{"formula": "Ni₁₂CoFe₃", "sg": "Amm2, No. 38", "xc": "HSE06", "remark": "doubtful: the run may have ended in a false, metastable or unconverged electronic or spin state", "magnetic moment [μ_B/atom]": 1.32}
{"formula": "AgPt₆Zr", "sg": "P4/mmm, No. 123", "case": "Pt-site Zn (next to 4 Ag and 8 Pt), doped with 16.7% zinc", "xc": "r2SCAN", "lattice parameter a [angstrom]": 4.035, "c-axis lattice parameter [angstrom]": 7.758, "⟨dNN⟩ (dopant site, 12-fold coordination) [angstrom]": 2.804, "ΔV_atom/V_atom [%]": -0.985}
{"formula": "RuNbO4", "sg": "I41md", "case": "(110) surface, 9.6 Å film", "xc": "HSE06", "remark": "doubtful", "calculated band gap [eV]": 1.02}
{"formula": "Y₂MgTe₄", "sg": "C2/m, No. 12", "case": "(010)-oriented surface, 8.5 Å thick layer", "xc": "PBEsol", "EA [eV]": 3.97}
{"formula": "2H-MoSe₂", "case": "Mo-site Pd, on 1 of 8 sublattice sites", "xc": "r²SCAN+rVV10", "remark": "doubtful", "total spin moment ms of the cell [μ_B]": 0.375, "maximum local spin moment [μ_B]": 0.366}
{"formula": "Ti₃Ge", "sg": "Cmcm, No. 63", "case": "(010)-oriented surface, 9.1 Å thick layer", "xc": "PBEsol", "electronic density of states near the Fermi level (within about 0.2 eV) [states/eV per atom]": 1.156}
{"formula": "TlK₂AsCl₆", "sg": "R3, No. 146", "case": "neutral Tl on the K site (site 1 of 2), periodic cell with 30 atoms", "xc": "HSE06", "calculated max. energy gap near EF [eV]": 2.888, "calculated occupied-unoccupied gap [eV]": 2.888}
{"formula": "Sb3AsSe8", "sg": "Cm", "xc": "rev-vdW-DF2", "direction-averaged hole mass mh (harmonic mean) [m_e]": 0.195, "excess enthalpy over a mechanical mixture of C2/m AsSe₂ and C2/m SbSe₂ [meV atom⁻¹]": 6.652}
{"formula": "TiSi", "sg": "Cmmm, No. 65", "xc": "PBEsol", "electronic density of states near the Fermi level (within about 0.4 eV) [states/eV per atom]": 0.593}
{"formula": "SnNbTi₂", "sg": "Fm-3m, No. 225", "xc": "HSE06", "electronic density of states near the Fermi level (within about 0.4 eV) [states/eV per atom]": 0.594}
{"formula": "Rb₂SeF₄Br₂", "sg": "I4/mmm, No. 139", "xc": "HSE06", "calculated max. energy gap near EF [eV]": 2.945, "calculated occupied-unoccupied gap [eV]": 2.945}
{"formula": "TiHf₂Te₆", "sg": "R-3, No. 148", "case": "isolated sheet, 1L", "xc": "r²SCAN+D3(BJ)-ATM+SOC", "calculated band gap [eV]": 0.00}
{"formula": "Sc₂Sr₂O₅", "sg": "C2/m, No. 12", "case": "(010)-oriented surface, 6.2 Å thick layer", "xc": "r²SCAN+rVV10", "surface energy per unit area [J m⁻²]": 1.20}
{"formula": "Ni₅Co₇", "sg": "Pmm2, No. 25", "xc": "PBEsol", "lattice parameter a [angstrom]": 2.443, "b lattice parameter [angstrom]": 7.360, "c-axis lattice parameter [angstrom]": 6.934}
{"formula": "Al₄Ga₂La", "sg": "Cmmm, No. 65", "case": "(100)-oriented surface, 10.6 Å thick layer", "xc": "PBEsol", "electronic density of states near the Fermi level (within about 0.2 eV) [states/eV per atom]": 0.457}
{"formula": "CdHgZn2Te4", "sg": "Cm", "xc": "PET-OMat-S (machine-learned potential)", "Voigt–Reuss–Hill shear modulus [GPa]": 16.70, "Hill-averaged Young's modulus [GPa]": 43.62, "ν (Hill average)": 0.306, "longitudinal wave speed cL in a polycrystal [km/s]": 3.152, "transverse sound velocity vt of the polycrystalline aggregate [km/s]": 1.667, "Debye temperature ΘD from the average sound velocity [K]": 173.1}